Calculated properties

DFT (PBE) gives YAlN2 [No. 156] (remark: doubtful: it includes the strain energy of another functional's geometry) a formation enthalpy of -1.42 eV/atom. SevenNet-l3i5 (machine-learned potential) predicts that TaMoC2 [R-3m] has a formation enthalpy of -0.26 eV/atom. PET-MAD-S 1.6 (machine-learned potential) gives Hg2Cd4Se3Te3 [No. 156] a formation enthalpy of -0.51 eV/atom. DFT (PBEsol) predicts that a two-dimensional crystal of TaWTe4 has a formation enthalpy of -0.07 eV/atom. SevenNet-0 (machine-learned potential) gives BaPbRu2O6 [No. 44] a formation enthalpy of -1.36 eV/atom. DFT (PBEsol) predicts that AgIn3 [No. 65] has a formation enthalpy of 0.05 eV/atom. RPBE predicts that rocksalt zinc telluride (remark: doubtful: it includes the strain energy of another functional's geometry) has a formation enthalpy of -0.14 eV/atom. Experimentally, ZnTe (F-43m) has a formation enthalpy of -28.1 kcal/mol (298 K). DFT-LDA gives ScGaAl2N4 [P3m1] (remark: doubtful: it includes the strain energy of another functional's geometry) a formation enthalpy of -1.54 eV/atom.